DFT-r2SCAN run on monoclinic CsRuH₂F₈ [C2/m, no. 12] finished: net magnetic moment μ = 0.00 μB/atom
DFT-r2SCAN run on MnCuAl [P4/nmm] finished: maximum ρλ over the transport axes = 20.3 ×10⁻¹⁶ Ω m²
DFT-r2SCAN run on YAu7Al5 [Imm2] finished: ωp = 3.66 eV, r.m.s. Fermi speed = 6.10 ×10⁵ m/s, figure of merit ρ0λ = 23.9 ×10⁻¹⁶ Ω m², plasma frequency along the direction where it is lowest = 3.22 eV, ωp,max = 4.24 eV, best-axis ρλ = 19.2 ×10⁻¹⁶ Ω m²
DFT-r2SCAN run on YGa4 [Imma] (remark: metallic, and in good metals electrons carry most of the heat) finished: bulk/shear modulus ratio = 2.16, P-wave velocity VP = 4.32 km/s, transverse speed of sound = 2.31 km/s, Debye-averaged speed of sound = 2.58 km/s, Debye temperature θD = 289 K, lower limit of lattice thermal conductivity = 0.71 W/(m K)